amorphous InGaZnO4, O atom (bonded to 1 In, 1 Ga and 1 Zn at 1.86 to 2.09 Å), quenched sample no. 1, free of defects / HSE06 on r²SCAN geometries (remark: such values missed their lab check; a learned potential made the glass) / nuclear quadrupole coupling constant C_Q of ¹⁷O: 4.72 MHz